Computed values

Formula  Space group  System  Functional  Result
Mg<sub>3</sub>Zn<sub>7</sub> intermetallic  P6<sub>3</sub>/mmc  -  DFT-r2SCAN  density 5.38 g/cm³; cohesive energy 1.62 eV/atom; states at Fermi level 0.308 per eV per atom
Zr2PTe2  R-3m  -  r2SCAN+D4  transmittance of daylight through a film 10 nm thick 30 %; width of the hyperbolic range of photon energy 0.26 eV; chroma C* 4; lightness L* 70; redness a* -3; yellowness b* 1
V4C3  Cmmm  -  DFT-PBEsol  calculated band gap 0.00 eV
zirconium nitride (Zr<sub>4</sub>N<sub>3</sub>)  P4/mmm  (201) slab  DFT-PBEsol  surface energy 1.89 J/m2
Cs2SnTe3  Pbca  -  DFT-HSE06  calculated least direct gap 1.47 eV
copper ruthenium oxide (CuRu<sub>3</sub>O<sub>12</sub>)  R3c  -  DFT-r2SCAN  distance of the first peak above the first inflection 2.6 eV
Be<sub>2</sub>B<sub>2</sub>O<sub>5</sub>  Cc  -  DFT-r2SCAN  calculated least direct gap 7.41 eV
magnesium nickel palladium oxide (MgNiPd<sub>2</sub>O<sub>6</sub>)  Cmmm  -  r2SCAN+U  shear modulus 77 GPa; Young's modulus 207 GPa